Calculated properties

crystal & space group & method & result \\
\hline
InSrY & I4/mmm, #139 & DFT-r2SCAN & mean Bader charge on strontium atoms 1.27 e; mean Bader charge on yttrium atoms 0.95 e; mean Bader charge on indium atoms -2.20 e \\
Cs2GeI2Br2 & I4/mmm & r2SCAN+rVV10 & centre of gravity of the occupied I 5p states with respect to the top of the valence band -2.62 eV; bromine 4p occupation number per atom 5.6; centre of gravity of the occupied Br 4p states with respect to the top of the valence band -2.48 eV \\
Y6Pt2Al & Immm & DFT-r2SCAN & bulk modulus B0 66 GPa \\
Mn₂Te₄Zr & C2/m, #12 & r2SCAN+rVV10 & manganese 3d occupation number per atom 5.4; occupied Mn 3d band center relative to the Fermi level -3.42 eV; zirconium 4d occupation number per atom 2.9; occupied Zr 4d band center relative to the Fermi level -2.88 eV; tellurium 5s occupation number per atom 1.8; occupied Te 5s band center relative to the Fermi level -11.33 eV \\
AuPd₃Sn₄Sr₂ & P-4m2, #115 & DFT-r2SCAN & palladium 4d occupation number per atom 9.4; occupied Pd 4d band center relative to the Fermi level -3.24 eV; gold 5d occupation number per atom 9.7; occupied Au 5d band center relative to the Fermi level -5.06 eV; tin 5s occupation number per atom 1.5; occupied Sn 5s band center relative to the Fermi level -7.51 eV \\
Cl₆IrTl₃ & P2₁/c, #14 & r2SCAN+rVV10 & calculated smallest direct band-gap energy Eg,dir 1.81 eV; calculated band gap with SOC 1.60 eV \\
F₃Sn & Fm-3m, #225 & DFT-r2SCAN & average electron effective mass 0.52 m_0 \\
O₆Si₂SnZn & C2/c, #15 & DFT-r2SCAN & inverse volume compressibility 66.9 GPa \\
O₆RaSr₅ & C2/m, #12 & r2SCAN + SOC & VB spin splitting 0.00 meV; linear-in-k valence-band spin-splitting parameter 0.00 eV Å; conduction band spin-splitting energy 0.00 meV; conduction-band spin-splitting coefficient α 0.00 eV Å \\
MoPt9Cu2 & P4/mmm & DFT-r2SCAN & mean Bader charge on molybdenum atoms 1.30 e; mean Bader charge on platinum atoms -0.25 e; mean Bader charge on copper atoms 0.47 e \\
Cu₂MgO₈V₂ & P2₁/c, #14 & DFT-r2SCAN & modulus of elasticity in shear 45.9 GPa; tensile modulus 120 GPa; Poisson coefficient 0.30; crystallographic density Dx 4.12 g/cm³; inverse volume compressibility 98.8 GPa; universal elastic anisotropy (AU) 0.53 \\
PdYZn₄ & Cmcm, #63 & DFT-r2SCAN & interband imaginary permittivity ε″ at 3 eV 8.7; interband imaginary permittivity ε″ at 5 eV 5.5 \\